Calculated properties

ordered GeSe₁.₅S₀.₅, atomically thin sheet, constrained to the Sn₂Se₃S lattice
functional: PW91
VBM depth below vacuum: 6.38 eV